Simulation summary

Task: estimate the WC result for tantalum mononitride (P6$_3$mc, no. 186) (remark: doubtful: it includes the strain energy of another functional's geometry).
Answer: energy relative to the P$\bar{6}$2m phase 451.7 meV atom⁻¹

Q: What does MACE-MPA-0 (machine-learned potential) give for RbO (F$\bar{4}$3m, no. 216)?
A: The energy relative to the P$\bar{6}$2m phase is 428.1 meV atom⁻¹.

Task: estimate the TPSS result for disodium disulfide (F$\bar{4}$3m, no. 216) (remark: doubtful: it includes the strain energy of another functional's geometry).
Answer: energy relative to the P$\bar{6}$2m phase 779.3 meV atom⁻¹